HSE06 predicts that ReBr4 (rhenium(IV) bromide) (#12) has a calculated direct gap Eg^dir of 1.77 eV.